Simulation summary

A pair made of a scandium substitutional on hafnium and a zirconium substitutional on hafnium in monoclinic HfO<sub>2</sub> was studied in PBE0 (remark: the host may rearrange around Sc_Hf(+1)), where its pair binding energy (Sc<sub>Hf</sub><sup>•</sup> + Zr<sub>Hf</sub><sup>×</sup> -> (Sc<sub>Hf</sub>–Zr<sub>Hf</sub>)<sup>•</sup>, isolated defects minus complex) equals 0.01 eV.